First-principles data

GeAs4Te7 [P-3m1, trigonal] by r2SCAN+D4 → magnetic moment 0.0 μB/atom
HfK5O3N [P-1, triclinic] by DFT-r2SCAN → magnetic moment 0.0 μB/atom
CaMnFe4O8 [R3m] by r2SCAN+U → magnetic moment 0.0 μB/atom
BiPd2Sc [I4/mmm, tetragonal] by r2SCAN+rVV10 → magnetic moment 0.0 μB/atom
Ag4P3 [R32] by r2SCAN+rVV10 → magnetic moment 0.0 μB/atom
Ga2Ge [P4/mmm, tetragonal] by DFT-r2SCAN → magnetic moment 0.0 μB/atom
PtPd2Cr2 [I4/mmm, tetragonal] by DFT-r2SCAN → magnetic moment 0.0 μB/atom
WSr3P4 [P2_1/c, monoclinic] by r2SCAN+rVV10 → magnetic moment 0.0 μB/atom
GaCuMn [Imma, orthorhombic] by DFT-r2SCAN → magnetic moment 0.0 μB/atom
Al2Co3Mn3Y4 [P-6m2, hexagonal] by DFT-r2SCAN → magnetic moment 0.0 μB/atom
RuCr [Pmma, orthorhombic] by DFT-r2SCAN → magnetic moment 0.0 μB/atom
AlBeScC2 [P3m1, trigonal] by DFT-r2SCAN → magnetic moment 0.0 μB/atom
MnLiO2 [I-42d, tetragonal] by DFT-HSE06 → magnetic moment 0.0 μB/atom
Fe3Li5O8 [C222, orthorhombic] by r2SCAN+U (remark: the magnetic order is undecided) → magnetic moment 0.2 μB/atom
AgCuPtS2 [P-4m2] by r2SCAN+rVV10 → magnetic moment 0.0 μB/atom
Hf3Eu3Sb4 [C2/m, monoclinic] by DFT-r2SCAN (remark: the magnetic order is undecided) → magnetic moment 0.7 μB/atom